r²SCAN run on In4GaSn (P4/mmm) finished: nearest neighbours (In–In) = 3.03 Å, nearest neighbours (In–Ga) = 3.15 Å, nearest neighbours (In–Sn) = 3.26 Å
r²SCAN run on TaFe5 (Cmmm) finished: absorption of a small sphere in water (400 to 700 nm) = 11 μm²/μm³, absorption of a small sphere in water (700 to 1350 nm) = 4.1 μm²/μm³